First-principles data

Crystal; Symmetry; Functional; Remark; Alloy formation enthalpy from the Fm-3m parent compounds BaO and SrO [meV atom⁻¹]
Ba3SrO4; Pm-3m; rigid-ion Morse (force field); doubtful: the cell and its end members may not have kept one structure; 26.71